Compound	Space group	System	Method	Remark	Result
Lu2TaN3O	#71	-	HISS	doubtful	directionally averaged hole effective mass (harmonic mean) 0.302 m₀
SrCaCu4O4	I-4m2	+4.5% shear strain between [100] and [001]	LDA	doubtful: the cells may differ in a second way, such as a distortion that only some of them made, so their differences needn't come from the stated change	directionally averaged hole effective mass (harmonic mean) 0.716 m₀
C10H22MgN4O16P4	#2	-	LDA	doubtful	directionally averaged hole effective mass (harmonic mean) 4.578 m₀
C9H5N	#2	-	r²SCAN+rVV10	-	directionally averaged hole effective mass (harmonic mean) 3.051 m₀
Mg2PbCl6	#162	-	PBEsol	doubtful	directionally averaged hole effective mass (harmonic mean) 1.272 m₀
K2BaCd2S4	#12	-	r2SCAN	doubtful	directionally averaged hole effective mass (harmonic mean) 1.173 m₀
ordered Hg0.2Zn0.8Te	#160	-1% uniaxial strain along [0001]	PBEsol	-	directionally averaged hole effective mass (harmonic mean) 0.153 m₀; strain energy per atom 0.707 meV atom⁻¹; uniaxial stress (tension positive) -0.736 GPa
COS	R3m	+1% biaxial strain in the (10-10) plane	rVV10	doubtful	directionally averaged hole effective mass (harmonic mean) 3.401 m₀
NiSeBr	#12	on the lattice of PdSeBr	HLE16	doubtful: the gap is so narrow that the bands may be inverted	directionally averaged hole effective mass (harmonic mean) 2.475 m₀
Y2SeO6	#121	-1% biaxial strain in the (110) plane	LDA	doubtful	directionally averaged hole effective mass (harmonic mean) 1.822 m₀
C56H62Ge2	#2	-	r²SCAN+D3(BJ)	-	directionally averaged hole effective mass (harmonic mean) 0.859 m₀
LuAgS2	#109	-	PBEsol	-	directionally averaged hole effective mass (harmonic mean) 0.537 m₀
ZnGaF5	Immm	-	PBEsol+U	-	directionally averaged hole effective mass (harmonic mean) 1.753 m₀
HfSnO4	P-4m2	-	MS2	-	directionally averaged hole effective mass (harmonic mean) 1.610 m₀
Pb3ZnS2Se2	P3m1	-	PBEsol	-	directionally averaged hole effective mass (harmonic mean) 0.563 m₀
ordered Ba0.25Ca0.75S	#65	-	r2SCAN	-	directionally averaged hole effective mass (harmonic mean) 0.591 m₀
CaAg2SnSe4	#121	-	r2SCAN	doubtful	directionally averaged hole effective mass (harmonic mean) 0.399 m₀
LaYIn2O6	#123	-	vdW-DF-cx	doubtful	directionally averaged hole effective mass (harmonic mean) 0.647 m₀
InBr	#221	-	WC	-	directionally averaged hole effective mass (harmonic mean) 0.235 m₀
CaS2C2O6F6	#148	-1.2% biaxial strain in the (0001) plane	rev-vdW-DF2	doubtful	directionally averaged hole effective mass (harmonic mean) 4.903 m₀
CuCd2ScTe4	Ama2	-	PBEsol	-	directionally averaged hole effective mass (harmonic mean) 0.250 m₀; total-energy difference E − E(ordered I-42m) 8.152 meV atom⁻¹
pentaerythritol (C5H12O4)	-	at 2 GPa	rVV10	-	directionally averaged hole effective mass (harmonic mean) 2.448 m₀
SrSiO3	Pm-3m	-	LDA	-	directionally averaged hole effective mass (harmonic mean) 0.854 m₀
K4NaLiB2P4	#8	at 3 GPa	LDA	-	directionally averaged hole effective mass (harmonic mean) 0.915 m₀